At the B2GP-PLYP-D3(BJ)//ωB97X-D3(BJ) level, the Sn(OH)$_3$ + F⁻ channel of DEA to gaseous SnF(OH)$_3$ (remark: not checked against measurements) shows a minimum energy thermochemically required for the reaction at 0 K of 1.41 eV.
According to DFT-HSE06, a Si atom (bonded to 2 O at 1.62 to 1.76 Å with an angle of 102°; 3.4 Å from the defect's centre; 2.4 Å into the amorphous SiO2 from the interface) at interstitial Hf (charge 0; 1.1 Å into the amorphous SiO2 from the interface) in a stack of monoclinic HfO2(001) on amorphous SiO2 (remark: one small model of the interface; includes a wider rearrangement of the stack; atoms move off their sites) has a ground-state IAO charge of Si of 0.92 e.
According to optB88-vdW//rev-vdW-DF2, the reaction Mo(N(CH3)2)2* + H* → Mo(N(CH3)2)* + HN(CH3)2* on Mo(321) (remark: this method puts whole depositions too far uphill) has a reaction energy E$_{rxn}$, non-interacting separate adsorbates of 0.78 eV.
According to ωB97M-V//ωB97X-D3(BJ), the gas-phase dissociative electron attachment e⁻ + ZrCl2(OMe)2 → ZrCl(OMe)2⁻ + Cl (remark: not checked against measurements) has a minimum energy thermochemically required for the reaction at 0 K of 4.52 eV.
At the vdW-DF2 level, H$_2$O$_2$/TiN(100), clean surface (coverage 0.86 per nm², reacted: split into 2 × OH (on Ti), 1 O-O bond opened) (remark: the same calculation in r2SCAN+rVV10 missed its lab check; other products may be lower) shows a reactive adsorption energy from the gas (negative if exothermic) of -5.89 eV.
At the PBEsol on r2SCAN+rVV10 geometries level, a vacant Al site at the (11-20)-oriented 180° domain wall in w-AlN (armchair inversion domain boundary, defect charge state -3, one defect per 107 Å² of wall area, wall kept planar as it moves) (remark: not checked against measurements) shows an energy barrier for moving the defect-free domain wall over the same wall area of 1.873 eV.
At the DFT-r2SCAN level, an O atom (bonded to 1 In, 2 Ga and 1 Zn; 3.11 Å from the defect) at interstitial H (charge -1; as H on metal; nearest metals Zn at 1.7 Å, Zn at 1.9 Å, Zn at 2.1 Å, Ga at 2.7 Å and Zn at 2.7 Å) in low-density amorphous InGaZnO$_4$ (5.53 g/cm³) (remark: not checked against measurements; a learned potential made the glass; usually not the lowest form at this charge; without the cell's charged background, about 0.2 eV higher per unit of positive charge; with the core hole its sign may differ) shows an O 1s BE shift (initial state only) vs. mean O BE of the defect-free film of -0.04 eV and a ΔE$_B$(O 1s, initial state) with respect to the same site in the defect-free cell of -0.04 eV.
According to HSE06-D3(BJ)//r2SCAN+rVV10 with a ωB97M-V cluster correction, the etch step (*O)Si(OH)3 + H3PO4(g) → *OH + Si(OH)3(OPO(OH)2)(g) (H3PO4 breaking the last Si-O back bond; once the site has reacted with 2 H2O) on α-cristobalite SiO$_2$ cut along the (101) plane and hydroxylated to 4.9 Q³ Si–OH groups per nm² (supercell cross-section 1.63 nm²) (remark: r2SCAN+rVV10 missed its lab check on barriers; a better way to the gas may need less) has an overall energy barrier (largest increase from any state to a subsequent one, including desorption) of 1.93 eV.
According to harmonic transition-state theory on RPBE//rev-vdW-DF2, the reaction SiCl3I* → SiCl2I* + Cl* on Si-terminated IrSi(011) (axes b < a < c) (remark: further bonds break past the saddle) has a 300 °C reverse rate constant per site at unit coverages, log10(k/s⁻¹) of -8.6 and a log10 γ at 300 °C, γ = reaction probability per gas-surface collision of -15.4.
According to DD-r2SCAN, Ir on Al's site in alpha-Al2O3 (R-3c) (net spin 3 μB at charge +3 and 2 μB at charge +2) (remark: such values missed their lab check) has a Franck–Condon relaxation energy in charge state +3 after a vertical transition from charge state +2 of 1.04 eV, a Huang–Rhys factor on the q = +3 potential energy surface, starting from the q = +2 structure of 13, an accepting-mode phonon energy ħΩ for charge state +3, along the +3/+2 configuration coordinate of 69 meV, a Franck–Condon relaxation energy in charge state +2 after a vertical transition from charge state +3 of 1.07 eV, a Huang–Rhys factor on the q = +2 potential energy surface, starting from the q = +3 structure of 13 and an accepting-mode phonon energy ħΩ for charge state +2, along the +3/+2 configuration coordinate of 70 meV.
According to r2SCAN+rVV10, the reaction NH2* + phenol → OPh* + NH3 on amorphous Si3N4 with 4.3 NH2 and 4.3 NH per nm² (1.16 nm² cell) (remark: its edge-sharing tetrahedra may be unusually reactive; one patch of a glass that a learned potential made; the slab has a lower form) has a d_Si-O (new bond, product state) of 1.66 Å.
According to RPBE ΔSCF on r2SCAN+rVV10 geometries, a V atom (bonded to 4 O) of gaseous triisopropoxooxovanadium (VO(OiPr)3) (isolated, in vacuum) (remark: its lab check passed, but lacked some of these elements; its calibration, in a metal, may not carry over; less sure for a transition metal in a compound) has a V 2p3/2 CEBE (vs. vacuum, calibrated to one measured line) of 521.90 eV.
According to ωB97M-V/SMD//B3LYP-D4 with no outer waters, the aqueous conversion of [CoF(OH)(H2O)4]⁺ (octahedral, singlet) to [CoF(OH)(H2O)4]⁺ (octahedral, quintet) (remark: not checked against measurements) has a standard free energy change ΔG° at 25 °C of 2.9 kJ mol⁻¹.
According to transition-state theory on ωB97M-V//r2SCAN+rVV10, tetrakis(tert-butoxo)hafnium adsorbed on a full inhibitor layer of (dimethylamino)trimethylsilane (bound by SiMe3(NMe2) + H* → SiC3H9* + C2H7N; 2.5 per nm²) on non-crystalline HfO$_2$ with 6.7 surface OH groups per square nanometer (surface cell area 1.19 nm², p = 10 Pa) (remark: not checked against measurements; crowded by its periodic images; one patch of a glass that a learned potential made; with estimated vibrations) has a log10 θ$_{eq}$ of the intact molecule at 250 °C, neglecting reactions of -6.9.
At the rev-vdW-DF2//r2SCAN+rVV10 level, HCl precursor or reactant on a fluorinated hexagonal wurtzite ZnO(10-10) surface with 11.9 fluorine atoms per nm² (0.75 intact molecules per nm²) (remark: not checked against measurements; the surface is metastable, as it has a lower form; at best metastable, as a reacted form is lower in r2SCAN+rVV10) shows an adsorption energy (negative if bound) of -0.30 eV.
At the transition-state theory on r2SCAN+rVV10 level, (dimethylamino)trimethylsilane adsorbed on bare CoSi$_2$(111) with the surface stacking sequence Si/Co/Si (simulation cell cross-section 1.10 nm²) (remark: not checked against measurements) shows an Arrhenius parameter E$_a$ of molecular desorption at 250 °C of 0.98 eV, a log10 of the attempt frequency for molecular desorption in s⁻¹ at 250 °C of 19.1, a log10 of the rate constant for non-dissociative desorption in s⁻¹ at 150 °C of 7.3, a log10 of the rate constant for non-dissociative desorption in s⁻¹ at 250 °C of 9.6, a log10 of the rate constant for non-dissociative desorption in s⁻¹ at 350 °C of 11.1 and a log10 of the rate constant for non-dissociative desorption in s⁻¹ at 450 °C of 12.2.
According to r2SCAN+rVV10 on rev-vdW-DF2 geometries, an ordered monolayer of the thiol C12H26S (R-SH → RS* + ½ H2, R = dodecyl) on bare Ru(0001) (remark: not checked against measurements; a small difference, which magnifies errors) has a grafting energy per additional molecule between grafting densities of 3.97 and 4.54 nm⁻² (negative = favourable) of -3.6 eV and a grafting energy per additional molecule between grafting densities of 4.54 and 5.29 nm⁻² (negative = favourable) of -2.5 eV.
According to LC-ωPBE-D3(BJ)/SMD//B3LYP-D4 with no outer waters, the aqueous conversion of [CoF2(H2O)4] (octahedral, quartet) to [CoF2(H2O)2] (tetrahedral, quartet) (balanced by liquid water) (remark: not checked against measurements) has a standard free energy change ΔG° at 25 °C of -8.4 kJ mol⁻¹.
According to r2SCAN+rVV10, w-AlN:Y with Y at 16.7% of cation sites ((0001)-oriented film at +1% epitaxial strain, biaxial, one Al$_{40}$Y$_8$N$_{48}$ special quasirandom structure, uniform switching through the hexagonal layered (h-BN-type) phase) (remark: this method missed its lab check; real films switch at far lower fields) has an intrinsic coercive field from the maximum slope of the switching path, forward of 29.4 MV/cm and an E$_c$,int from the path's maximum slope, backward direction of 29.0 MV/cm.
At the harmonic transition-state theory on RPBE//rev-vdW-DF2 level, the dissociation of adsorbed SiF$_3$ into adsorbed SiF$_2$ and adsorbed F on the Ru/Si-terminated (110) surface of CsCl-type RuSi shows a log10(k$_f$/s⁻¹) at 200 °C of 3.2, a log10(k$_f$/s⁻¹) at 300 °C of 4.9, a log10(k$_f$/s⁻¹) at 400 °C of 6.0 and a 300 °C reverse rate constant per site at unit coverages, log10(k/s⁻¹) of 10.2.
At the rev-vdW-DF2 level, an adlayer of atomic Ru on Al-terminated RuAl(100) (1.07 nm² cell) (remark: not checked against measurements; at best metastable in rev-vdW-DF2) shows an E$_f$ per adsorbate at 22.3 nm⁻² (average, referenced to bulk Ru) of 0.56 eV.
At the RPBE + transition-state theory with r2SCAN vibrations level, a self-adatom on bcc W(310) (non-reconstructed surface) (remark: the same calculation in r2SCAN missed its lab check) shows a lg D$_{defect}$ (D in cm²/s, 300 °C, ⊥ [001]) of -25.5, a decimal logarithm of the surface diffusion product δD_s in cm³/s at 100 °C, across [001] of -49.4, a decimal logarithm of the surface diffusion product δD_s in cm³/s at 300 °C, across [001] of -35.2 and a decimal logarithm of the surface diffusion product δD_s in cm³/s at 400 °C, across [001] of -31.2.
At the DFT-r2SCAN level, the (V$_{\mathrm{O}}$ + V$_{\mathrm{O}}$) complex in baddeleyite (ZrO$_2$) (global-minimum configuration found for each charge state) (remark: the supercell may bias an open shell's anisotropy; not checked against measurements) shows a strain derivative of the defect formation energy, dE_f/dε, for biaxial tension in the (001) plane, q = +1, E$_F$ at the VBM of 36 meV/% and a dE^f/dε under [100] uniaxial tension, charge state +1, E$_F$ = E$_V$ of 38 meV/%.
According to HSE06 (partly with r2SCAN force constants) + T-matrix and Boltzmann transport, Nb on Si's site in diamond cubic Si (Fd-3m) (charge -1, 2 unpaired electrons, no free-carrier scattering, 1e20 defects/cm³) (remark: the same calculation in r2SCAN missed its lab check on dopants that give free carriers; leaves out scattering by the defect's spin or reorientation; from a small supercell, whose images affect the defect strongly) has a mean phonon-defect scattering rate at 1 THz (mass perturbation only) of 0.16 ns⁻¹, a mean phonon-defect scattering rate at 1.5 THz (mass perturbation only) of 0.99 ns⁻¹, a mean phonon-defect scattering rate at 2 THz (mass perturbation only) of 4.7 ns⁻¹, a mean phonon-defect scattering rate at 3 THz (mass perturbation only) of 130 ns⁻¹, a mean phonon-defect scattering rate at 4 THz (mass perturbation only) of 93 ns⁻¹ and a mean phonon-defect scattering rate at 6 THz (mass perturbation only) of 51 ns⁻¹.
According to LAK on r2SCAN geometries, a Zn atom (bonded to 4 O; 3.08 Å from the defect) at an O vacancy holding two H (charge 0; as two H on metals; the missing O was bonded to 3 In; nearest metals In at 2.0 Å, In at 2.3 Å, In at 2.8 Å, Zn at 3.5 Å and Zn at 3.6 Å) in amorphous In-Zn oxide (In:Zn = 1:5) (remark: such values missed their lab check; a learned potential made the glass) has a C_Q (e²qQ/h) of ⁶⁷Zn of 28.4 MHz.
According to RPBE + transition-state theory with r2SCAN vibrations, orthorhombic Rh$_2$Si (Pnma, orthorhombic) (0.2 atomic percent excess rhodium) (remark: the same calculation in r2SCAN missed its lab check on diffusion in compounds; a lower path may exist) has an E$_a$ of the formula-unit net-transport diffusivity (not tracer) at 300 °C, ∥ a of 3.09 eV, a log10[D$_f$.u. (cm² s⁻¹)] for net mass transport, not tracer diffusion, at 100 °C, ∥ a of -42.2, a log10[D$_f$.u. (cm² s⁻¹)] for net mass transport, not tracer diffusion, at 300 °C, ∥ a of -27.7 and a log10[D$_f$.u. (cm² s⁻¹)] for net mass transport, not tracer diffusion, at 400 °C, ∥ a of -23.7.
According to ωB97M-V//ωB97X-D3(BJ), Cl⁺ elimination from Ga(GeH$_3$)Cl$_2$⁺ in vacuum to yield Ga(GeH$_3$)Cl (remark: not checked against measurements) has a 0 K dissociation energy of 7.61 eV.
At the one-shot HSE06 on r2SCAN+rVV10 orbitals and geometries level, a freestanding (101)-oriented Hf$_{0.5}$Zr$_{0.5}$O$_2$ thin film 8 cation layers thick, cut from the ferroelectric orthorhombic Pca2_1 phase (polar axis along c, alternating Hf and Zr planes, 3 H$_2$O adsorbed on each surface and 1 H⁺ transferred from the positive to the negative surface per 37 Å² cell) (remark: not checked against measurements; some molecules are loosely bound and turn easily; sensitive to the arrangement of H) shows an IP − IP_bare (each from the bulk valence band edge and averaged over both faces) of -0.94 eV.
According to DFT-r2SCAN, As on Si's site next to interstitial C in 4H-SiC (P63mc) (4H polytype, charge -1, on the Si site with 4 C at 1.89 to 1.90 Å) has a C Bader charge (one atom, 0.9 Å from the defect center) of -1.46 e, a C Bader charge (one atom, 2.0 Å from the defect center) of -2.23 e, a C Bader charge (one atom, 2.1 Å from the defect center) of -2.04 e, a Si Bader charge (one atom, 2.3 Å from the defect center) of 2.71 e, a C Bader charge (one atom, 2.3 Å from the defect center) of -2.29 e and a C Bader charge (one atom, 2.4 Å from the defect center) of -2.28 e.
At the r2SCAN+rVV10//rev-vdW-DF2 level, atomic N adlayer on Ni(111) (cell cross-section 0.85 nm^2) (remark: not checked against measurements; at best metastable in rev-vdW-DF2; lies above a mixture of thinner and denser layers in rev-vdW-DF2; its magnetic state may differ from rev-vdW-DF2's; may be far too high, as forms that rebuild the surface were set aside) shows a mean formation energy per adsorbate at 13.0 per nm², against N$_2$(g) of 0.36 eV.
According to LAK on r2SCAN geometries, Mg-doped GaN (P63mc, 2.08% of Ga sites substituted, 9.2×10²⁰ cm⁻³) (without spin-orbit coupling, periodic arrangement of neutral dopant atoms, undoped bulk r2SCAN cell dimensions) (remark: the same calculation in HSE06 missed its lab check) has an optical band gap widening of the undoped host with the same number of holes in the rigid-band model of 0.227 eV, an optical m* (undoped host, RBA, same hole density p) of 1.47 m_0 and an unscreened plasma energy E$_p$ for an equal density of holes in the frozen band structure of the undoped crystal of 0.927 eV.
At the r2SCAN-D4/SMD//B3LYP-D4 with no outer waters and a literature proton hydration energy level, the aqueous speciation reaction [HfCl$_3$(OH)(H$_2$O)$_2$] + Cl⁻ + H⁺ = [HfCl$_4$(H$_2$O)$_2$] + H$_2$O (remark: not checked against measurements, and ωB97M-V/SMD's mean absolute error on binding constants is 8.1 log units) shows a log K$_{eq}$ at 25 °C of 4.6.